Computed values

1. Fe₂Ru₃Ni₃ [Pmmm, #47]: DFT-PBEsol density of states within about 0.2 eV of the Fermi level 1.094 states/eV per atom, spin polarisation near the Fermi level 2.30 %, largest spin moment on one atom 2.360 μB
2. In4N2PSb [Cm], +2% biaxial strain in the (001) plane, other dimensions held: r2SCAN+SOC density of states within about 0.2 eV of the Fermi level 0.179 states/eV per atom
3. La₂PdCuSb₄ [P4̄m2, #115], +3% (001) biaxial strain: DFT-PBE density of states within about 0.2 eV of the Fermi level 0.403 states/eV per atom
4. ordered Hf₀.₅Ti₀.₅N [P4/mmm, #123], shear strain of +1.2% between the [100] and [001] directions: DFT-PBEsol density of states within about 0.2 eV of the Fermi level 0.400 states/eV per atom, mean Fermi velocity 7.522 10⁵ m/s
5. SrCaV₂O₆ [P4/mmm, #123]: DFT-PBEsol density of states within about 0.2 eV of the Fermi level 0.315 states/eV per atom, spin polarisation near the Fermi level 10.65 %
6. GeH₄ [Cmcm, #63]: DFT (LDA) density of states within about 0.2 eV of the Fermi level 0.134 states/eV per atom
7. TiVGe₄ [F222, #22], -2.4% (001) biaxial strain: DFT (LDA) density of states within about 0.2 eV of the Fermi level 0.362 states/eV per atom, mean in-plane stress, positive in tension -6.976 GPa
8. MoCr₂Pb₆ [C222, #21]: DFT-PBE (remark: not the ground state; doubtful) density of states within about 0.2 eV of the Fermi level 0.635 states/eV per atom, spin polarisation near the Fermi level 18.74 %, largest spin moment on one atom 3.913 μB